Calculated properties

According to r²SCAN, a neutral phosphorus vacancy (V_P) (next to 4 S) in LaTl2P2S7 (#12) (24-atom cell) has a calculated gap between filled and empty levels of 0.000 eV.